| Crystal | Symmetry | System | Method | Result |
|---|---|---|---|---|
| IrIn8Bi2 | P-1, No. 2 | recoil-free γ-ray resonance absorption by iridium-193 | r2SCAN | quadrupolar splitting for Ir 0.81 mm/s; principal component of the electric field gradient at the iridium site 5.15 ×10²¹ V/m²; EFG asymmetry parameter η at the Ir site 0.31 |
| Ba3Pd3Au2 | Cmcm, No. 63 | recoil-free γ-ray resonance absorption by gold-197 | r2SCAN | quadrupolar splitting for Au 3.34 mm/s; principal component of the electric field gradient at the gold site 31.5 ×10²¹ V/m²; EFG asymmetry parameter η at the Au site 0.12 |
| Ag3Au2Zn9 | C2/m | 197Au Mössbauer spectrum | r2SCAN | quadrupolar splitting for Au 1.52 mm/s; principal component of the electric field gradient at the gold site 14.3 ×10²¹ V/m²; EFG asymmetry parameter η at the Au site 0.04 |
| ScRhIrGa | Pmmm | 193Ir Mössbauer spectrum | r2SCAN | quadrupolar splitting for Ir 2.74 mm/s; principal component of the electric field gradient at the iridium site 16.2 ×10²¹ V/m²; EFG asymmetry parameter η at the Ir site 0.79 |